Calculated properties

r²SCAN run on h-BN, B-B pair (B_N–B_N), at the measured lattice, charge -2, atom: B with 4 B at 1.58 to 1.90 Å, part of the defect finished: ground-state q_Bader(B) = 0.58 e, Bader charge difference Δq of B (defective minus pristine crystal) = -1.64 e